Crystal & Space group & Case & Method & Remark & Result \\
\hline
Li at an Hf site in a-Hf$_{41}$Si$_{11}$N$_{48}$ & - & site average & DFT (r2SCAN) & a learned potential made the glass & Bader charge of Li 0.89 e; Bader volume of Li 3.4 Å³; magnetic moment of Li 0 μB; distance from Li to its nearest atom 2.03 Å \\
tantalum (Ta) & Im$\bar{3}$m, cubic & substitutional lithium impurity (LiTa) & DFT (r2SCAN) & - & Bader charge of Li 0.82 e; magnetic moment of Li 0 μB; relaxation volume -2.9 Å³; shortest Li-Ta distance 2.86 Å \\
Li atom inserted into amorphous WSi$_2$ & - & initially placed in the largest voids and relaxed, averaged over sites & DFT (r2SCAN) & a learned potential made the glass & Bader charge of Li (at the easiest hop's saddle) 0.83 e; Bader volume of Li (at the easiest hop's saddle) 3.0 Å³; magnetic moment of Li (at the easiest hop's saddle) 0 μB; distance from Li to its nearest atom (at the easiest hop's saddle) 2.34 Å \\
titanium silicon carbide (Ti$_3$SiC$_2$) & P6$_3$/mmc, hexagonal & interstitial lithium ($\mathrm{Li_{i}}$) diffusion & DFT (r2SCAN) & - & Bader charge of Li (in the lowest state) 0.78 e; magnetic moment of Li (in the lowest state) 0 μB; relaxation volume (in the lowest state) 8.9 Å³; shortest Li-Si distance (in the lowest state) 2.22 Å; shortest Li-Ti distance (in the lowest state) 2.70 Å \\
Mo3Si & Pm-3n & Li migration by the vacancy mechanism, on Mo's site, paired with a vacancy of Mo & DFT (r2SCAN) & - & Bader charge of Li (at the transition state) 0.81 e; magnetic moment of Li (at the transition state) 0 μB; relaxation volume (at the transition state) -7.0 Å³; shortest Li-Mo distance (at the transition state) 2.42 Å; shortest Li-Si distance (at the transition state) 2.46 Å \\
periclase (magnesium oxide) & - & vacancy–lithium defect pair (VO–LiMg), charge -1, atom: Li with 5 O at 2.08 to 2.17 Å, part of the defect & DFT (r2SCAN) & leaves out electrons in basins with no nucleus & Bader charge of Li (ground state) 0.85 e \\